DFT results

| Crystal | Symmetry | Case | Functional | Shortest Ar-Ti interatomic distance [Å] | Shortest Ar-N interatomic distance [Å] | Distance from Ar to the nearest ideal Ti lattice site [Å] |
|---|---|---|---|---|---|---|
| Ti2N | P42/mnm | interstitial Ar, most stable site, Ar next to 6 Ti and 6 N | r²SCAN | 2.29 | 2.57 | 1.78 |